Compound	System	Method	Remark	Result
the aqueous cleavage of the Si-O bond of Si(OPO(OH)2)(OSiH3)2-OSiH3 (a cluster model of SiO2) by OH⁻	3 further explicit waters, etchant at 1 mol/L, an alternative to the lowest path found, associative path	PBE0-D3(BJ)/SMD//B3LYP-D4	this method missed its lab check	overall free-energy barrier ΔG‡ (25 °C, largest climb from the reactants or any earlier minimum) 52.8 kJ mol⁻¹
aqueous oxidation of the Si-Si bond of SiH3-SiH3 (a cluster model of silicon) by peracetic acid with HF	3 further explicit waters, etchant at 1 mol/L, its parts already together, one-step oxidation	PBE0-D3(BJ)/SMD//B3LYP-D4	this method missed its lab check	overall free-energy barrier ΔG‡ (25 °C, largest climb from the reactants or any earlier minimum) 105.6 kJ mol⁻¹; lg(k/s⁻¹) per bond from Eyring theory at 25 °C and c(preassociated etchant) = 1 mol/L -5.7
gaseous LiI	name: lithium iodide	ωB97M-V without VV10//ωB97X-D3(BJ)	not checked against measurements	orientationally averaged static electronic polarizability 7.70 Å^3
gas-phase dissociative ionization e⁻ + SnMe3(NSi2H6) → SnMe2(NSi2H6) + CH3⁺ + 2 e⁻	-	ωB97M-V//ωB97X-D3(BJ)	not checked against measurements	minimum energy thermochemically required for the reaction at 0 K 12.71 eV
the gas-phase reaction Ti(NH2)2(NMe2)2 → Ti(NH2)(NMe2)2 + NH2	-	a collision-limit estimate on PBE0-D3(BJ)	not checked against measurements	log10 of the upper-bound first-order rate constant (s⁻¹) in the high-pressure limit at 200 °C -20.8; log10 of the upper-bound first-order rate constant (s⁻¹) in the high-pressure limit at 300 °C -14.0; log10 of the upper-bound first-order rate constant (s⁻¹) in the high-pressure limit at 400 °C -9.2
slab model of the tetragonal Hf0.5Zr0.5O2 (112) surface (P42/nmc, free-standing, 8 cation layers)	indexed on a 3.6 × 3.6 × 5.2 Å cell, Hf and Zr in alternate planes, with 1 × (O replaced by 2 Cl) on each face per 37 Å² cell	PBEsol on r2SCAN+rVV10 geometries	not checked against measurements	bulk energy of the parent phase with respect to monoclinic P21/c bulk 106.6 meV per cation
isolated system of one neutral iron atom and one neutral germanium atom	lowest electronic state found, relative to the separate atoms	scalar-relativistic ωB97M-V	not checked against measurements	interatomic potential energy U(r) at r = 2 Å -1.071 eV
the gas-phase dissociative ionization e⁻ + Sc(NH2) → Sc + NH2⁺ + 2 e⁻	-	r2SCAN-D4//ωB97X-D3(BJ)	not checked against measurements	minimum energy thermochemically required for the reaction at 0 K 14.88 eV
Si	Ti_i center, charge +2, spin 1, about C3v symmetry, nucleus: Si with 4 Si at 2.36 to 2.47 Å and 1 Ti at 2.74 Å, 2.74 Å from the atom with the most spin, mean of 3 alike	hybrid DFT (HSE06)	the isotropic part lacks core polarization	²⁹Si HFC Axx (principal value of smallest magnitude) 2.17 MHz; middle principal silicon-29 HFC value by magnitude 6.38 MHz; largest-magnitude principal component of A(²⁹Si) 6.72 MHz
bare (0001) surface of α-Al2O3	ordered monolayer of the carboxylic acid C13H26O2 (R-COOH → RCOO* + H*, R = dodecyl, H* on a surface anion), 2.56 molecules per nm², 1 per cell	BEEF-vdW on rev-vdW-DF2 geometries	this kind of calculation missed its lab check; such changes were mostly too negative	coating-induced vacuum level shift without band bending -0.15 eV
reaction Ti(CH3CH(CH2)CH3)I3* + H* → TiI3* + CH3CH(CH3)CH3* on Al-terminated γ-TiAl(110)	-	optB88-vdW//rev-vdW-DF2	this method puts whole depositions too far uphill	reaction energy for separately adsorbed reactants and products -0.20 eV
amorphous phase of In-Ga-Zn-O with 5:1:3 cation stoichiometry	In atom (neighbours O at 2.07, 2.08, 2.12 and 2.15 Å; nearest metal Zn at 3.04 Å; 2.39 Å from the defect) at an O vacancy (charge +2; the missing O was bonded to 2 In and 1 Zn; nearest metals Zn at 2.0 Å, In at 2.4 Å, In at 2.5 Å, In at 3.4 Å and In at 3.5 Å)	LAK ΔSCF on r2SCAN geometries	not checked against measurements; a learned potential made the glass; without the cell's charged background, about 0.2 eV higher per unit of positive charge	In 3d binding energy relative to the average for indium in the defect-free film 0.77 eV
C substituting for Se in free-standing monolayer GaSe	-	hybrid DFT (HSE06)	such values missed their lab check	(0/-1) charge transition level above the VBM 1.55 eV; (0/-1) charge transition level below the CBM 1.30 eV; (0/-1) transition level referenced to vacuum -4.76 eV
the gas-phase dissociative electron attachment e⁻ + ZrCl4(OMe2) → ZrCl3(OMe2)⁻ + Cl	-	PBE0-D3(BJ)//ωB97X-D3(BJ)	not checked against measurements; a ground state's spin is unsure	minimum energy thermochemically required for the reaction at 0 K 3.99 eV
amorphous InGaZnO4 surface with an OH density of 6.9 nm⁻²	reaction [C4H9S]* + MoO2Cl2 → Cl* + [C4H9S]MoO2Cl at a full inhibitor layer of butanethiol (bound by BuSH + OH* → C4H9S* + H2O; 5.2 per nm²), 1.16 nm² cell, gas at 10 Pa	transition-state theory on r2SCAN+rVV10	not checked against measurements; one patch of a glass that a learned potential made; the slab has a lower form; with estimated vibrations	Arrhenius activation energy for product desorption into the gas phase at 400 °C 0.73 eV; log₁₀ of the Arrhenius prefactor for desorption of the gaseous reaction product, in s⁻¹, at 400 °C 18.6; common logarithm of k_des in s⁻¹ for the volatile product at 400 °C 13.1
an interstitial O2 molecule in amorphous Ga-Zn oxide (Ga:Zn = 1:5)	at a site beside a void where it rests at charge 0 as a triplet O2 molecule, with O bonded to Zn at 2.44 Å, and O bonded to Zn at 2.40 Å	HSE06 (relaxed in HSE06)	a learned potential made the glass; not checked against measurements, and a related check on crystals missed; one site in one model	(0/-2) charge transition level below the CBM 1.00 eV
bare TiN(100)	C atom (in C3H9Si; bonded to 3 H and Si; one of 2 alike) of reacted SiMe3Cl (split into C3H9Si (on N and Ti) and Cl (on Ti)), coverage 0.86 per nm²	r2SCAN+rVV10	other products may be lower	distance from C to its nearest bonded H neighbour 1.09 Å; longest C–H bond length 1.10 Å; C–Si bond length 1.87 Å; height above the topmost non-hydrogen atom of the adsorbate-free surface 2.9 Å
bare copper(111)	SiH2I2 adsorbed, 0.88 nm² cell	transition-state theory on optB88-vdW//r2SCAN+rVV10	not checked against measurements; the adsorbed molecule has a nearly broken bond	activation energy of non-dissociative desorption at 250 °C (Arrhenius) 1.87 eV; log10 of the molecular desorption rate constant in s⁻¹ at 150 °C -5.7; log10 of the molecular desorption rate constant in s⁻¹ at 250 °C -1.4; log10 of the molecular desorption rate constant in s⁻¹ at 350 °C 1.4; log10 of the molecular desorption rate constant in s⁻¹ at 450 °C 3.5
bare Pt(111) slab	one impact of a neutral 4 eV Xe atom, incident at 45° from the normal, on a line that passes 1.72 Å from Pt at the top and 1.99 Å from Pt at the top, slab at 0 K, depths below the host's highest atom, negative above it	r2SCAN molecular dynamics	one trajectory, not a mean	instantaneous separation r between the projectile and its nearest neighbour at 172.7 fs 2.72 Å; instantaneous separation r between the projectile and its nearest neighbour at 244.7 fs 3.03 Å; instantaneous separation r between the projectile and its nearest neighbour at 304.7 fs 3.63 Å; instantaneous separation r between the projectile and its nearest neighbour at 364.7 fs 4.27 Å; instantaneous separation r between the projectile and its nearest neighbour at 424.7 fs 4.70 Å
O(2×2)/Ru(0001) surface with hcp-site O at 1/4 ML coverage	surface Ru atom (bonded to O and 9 Ru, and to Br of the adsorbate; 1.1 Å below the adsorbate-free surface's top heavy atom; one of 3 alike) beside reacted SiBr4 (split into Br2Si (on O and Ru) and 2 × Br (on Ru)), coverage 0.99 per nm²	RPBE ΔSCF on r2SCAN+rVV10 geometries	its lab check passed, but had no case like this; other products may be lower	BE(Ru 3d5/2) relative to the Fermi edge with single-line experimental calibration 280.08 eV; Ru 3d5/2 relative binding energy (substrate line set to zero) 0.09 eV
amorphous-phase Mo35Al65	melt-quenched, atoms at rest	r2SCAN + Kubo-Greenwood on PBEsol geometries	this method missed its lab check on glasses; a learned potential made the glass	residual resistivity ρ0 258 μΩ·cm
CH3CHC on Mo(321)	-	rev-vdW-DF2	-	nearest-neighbour C_ads–Mo_surf distance 2.06 Å; nearest-neighbour H_ads–Mo_surf distance 2.03 Å; longest C-C bond length in the adsorbate 1.52 Å; longest C-H bond length in the adsorbate 1.16 Å
ZrO2 in the amorphous state	reaction Zr-O + H2O → Zr-OH + H-O of one molecule with one Zr-O bond, at one 2.02 Å bond picked as typical, with the attacked Zr bonded to 7 O, and the leaving O to 3 Zr at angles of 107° and 145° to the bond	r2SCAN+rVV10	not checked against measurements; a learned potential made the glass; other bonds change too; the search is unsure in glasses with a metal	insertion energy of the intact molecule from the gas phase to a site beside the bond in the empty glass 0.49 eV
La/Cl co-substituted anatase TiO2 with 2 La on the Ti sublattice and 2 Cl on the O sublattice per 8 f.u.	lowest arrangement found, stress-free	DFT (PBEsol)	the same calculation in r2SCAN+rVV10 missed its lab check; the rutile cell is probably only metastable; the rutile cell is partly reconstructed; the anatase cell is probably only metastable; the anatase cell is partly reconstructed; these methods wrongly put other TiO2 phases below rutile	total energy referenced to the rutile polymorph -11.1 meV per formula unit
self-trapped holes (a peroxide at charge +2) in amorphous In-Ga oxide (In:Ga = 1:2)	on atoms within a few Å of an O site at the top of the valence band, originally bonded to Ga at 1.87 Å, In at 2.02 Å, In at 2.05 Å	DFT (r2SCAN)	a learned potential made the glass; not checked against measurements, and a related check on crystals missed; a single hole may be bound too weakly; one site in one model	effective electron correlation energy (U) -0.64 eV
neutral complex [Zr(C2F3O2)(OH)3(H2O)2] in water	distorted octahedral, singlet, ligand bound by 1 carboxyl O; ligand, in any protonation state: trifluoroacetate	B3LYP-D4/C-PCM with no outer waters	-	length of the bond between Zr and the carboxyl O of the ligand 2.235 Å; min. bond length (Zr-OH) 1.991 Å; length of the longest zirconium–hydroxide bond 1.996 Å; d_min(Zr–OH2) 2.297 Å; length of the longest zirconium–water bond 2.343 Å
decomposition of surface-bound CH3CH2C to surface-bound CH3CHC and hydrogen adatom on Ni(111)	-	optB88-vdW//rev-vdW-DF2	not checked against measurements	reaction energy for separately adsorbed reactants and products 0.17 eV
amorphous In-Ga-Zn oxide (In:Ga:Zn = 2:2:1)	O atom (of a hydroxyl; neighbours Ga at 2.02 Å (which has 5 O), Zn at 2.07 Å (4 O), In at 2.48 Å (6 O); H at 0.979 Å; 0.98 Å from the defect) at interstitial H (charge +1; as a hydroxyl; nearest metals Ga at 2.5 Å, Zn at 2.6 Å, In at 2.8 Å, In at 2.8 Å and In at 3.0 Å)	HSE06 on r2SCAN geometries	such values missed their lab check; a learned potential made the glass	¹⁷O quadrupolar coupling constant C_Q -5.79 MHz; EFG asymmetry parameter η 0.81
gas-phase reaction IrCp(CO)2 + NH3 → Ir(NH2)(CO)2 + CpH	-	transition-state theory on PBE0-D3(BJ)	not checked against measurements; the saddle lies below the separated products; the barrier from the reactants' complex may be much higher	log10 of the pseudo-first-order rate coefficient (s⁻¹) at 200 °C under 100 Pa of the co-reactant -10.2; log10 of the pseudo-first-order rate coefficient (s⁻¹) at 300 °C under 100 Pa of the co-reactant -8.1; log10 of the pseudo-first-order rate coefficient (s⁻¹) at 400 °C under 100 Pa of the co-reactant -6.5
dissociation of [TeOF4(OH)]⁻ into [TeO2F4]²⁻ and H⁺ in water	-	r2SCAN-D4/SMD//B3LYP-D4 with no outer waters and a literature proton hydration energy	the same calculation in ωB97M-V/SMD missed its lab check; the method's mean absolute error on like measurements is 4.0 log units	pKa value at 25 °C 7.8
gas-phase reaction AlCl2(NEtMe) → AlHCl2 + MeN=CHMe	-	CCSD(T)//PBE0-D3(BJ)	not checked against measurements; the saddle lies below the separated products	ΔH^‡(298 K), single step 147.4 kJ mol⁻¹
gas-phase reaction TaF4(OtBu) → TaF4(OH) + Me2C=CH2	-	CCSD(T)//PBE0-D3(BJ)	not checked against measurements	ΔH^‡(298 K), single step 155.2 kJ mol⁻¹